Compound & Space group & Case & Method & Remark & Result \\
\hline
3C-SiC & - & substitutional Ga impurity at the C site (GaC), 1×10²⁰ cm⁻³ of defects in the -1 charge state, neglecting phonon-carrier scattering & PBEsol (partly with r2SCAN force constants) + T-matrix and Boltzmann transport & the same calculation in r2SCAN missed its lab check on dopants that give free carriers; the defect's scattering is probably a little low & mean phonon relaxation rate due to defect scattering at 2 THz 0.68 ns⁻¹; mean phonon relaxation rate due to defect scattering at 3 THz 7.0 ns⁻¹; mean phonon relaxation rate due to defect scattering at 4 THz 140 ns⁻¹; mean phonon relaxation rate due to defect scattering at 6 THz 100 ns⁻¹; mean phonon relaxation rate due to defect scattering at 8 THz 140 ns⁻¹; mean phonon relaxation rate due to defect scattering at 12 THz 120 ns⁻¹ \\
diamond-cubic Ge & Fd-3m & interstitial F, charge -1, no free-carrier scattering, 1e20 defects/cm³ & PBEsol (partly with r2SCAN force constants) + T-matrix and Boltzmann transport & the same calculation in r2SCAN missed its lab check on dopants that give free carriers; the host's gap nearly or wholly closes in this functional & mean phonon relaxation rate due to defect scattering at 0.5 THz 0.0089 ns⁻¹; mean phonon relaxation rate due to defect scattering at 1 THz 0.21 ns⁻¹; mean phonon relaxation rate due to defect scattering at 1.5 THz 9.5 ns⁻¹; mean phonon relaxation rate due to defect scattering at 2 THz 54 ns⁻¹; mean phonon relaxation rate due to defect scattering at 3 THz 30 ns⁻¹; mean phonon relaxation rate due to defect scattering at 4 THz 4.5 ns⁻¹ \\
wurtzite ZnO & P63mc & Ti on Zn's site, charge +2, no free-carrier scattering, 1e20 defects/cm³ & HSE06 (partly with r2SCAN force constants) + T-matrix and Boltzmann transport & the same calculation in r2SCAN missed its lab check on dopants that give free carriers; the defect's scattering is probably a little low; the longest shear waves are probably too slow & mean phonon relaxation rate due to defect scattering at 0.5 THz 0.026 ns⁻¹; mean phonon relaxation rate due to defect scattering at 1 THz 0.27 ns⁻¹ \\
α-Ga2O3 & R-3c & vacancy on O's site, charge +2, no free-carrier scattering, 1e20 defects/cm³ & HSE06 (partly with r2SCAN force constants) + T-matrix and Boltzmann transport & the same calculation in r2SCAN missed its lab check on dopants that give free carriers; the defect's scattering is probably a little low; the change in the bonds probably reaches beyond the atoms calculated; a lower structure may have been missed; this charge state may not be the stable one & mean phonon relaxation rate due to defect scattering at 1.5 THz 4.5 ns⁻¹; mean phonon relaxation rate due to defect scattering at 2 THz 16 ns⁻¹; mean phonon relaxation rate due to defect scattering at 3 THz 81 ns⁻¹; mean phonon relaxation rate due to defect scattering at 4 THz 84 ns⁻¹; mean phonon relaxation rate due to defect scattering at 6 THz 68 ns⁻¹; mean phonon relaxation rate due to defect scattering at 8 THz 140 ns⁻¹ \\